First-principles data

A nanosheet of Cr3VO4Br4 was studied in PET-OMat-S (machine-learned potential), where its energy of mixing from VOBr and CrOBr as such sheets equals -0.167 meV/atom.